Simulation summary

| Compound | Symmetry | Method | Result |
|---|---|---|---|
| RbKLi2O2 | P4/nmm | r²SCAN | bulk modulus 27 GPa |
| Ba2ReMnH6 | Fm-3m | r²SCAN | net magnetic moment μ 0.0 μB/atom |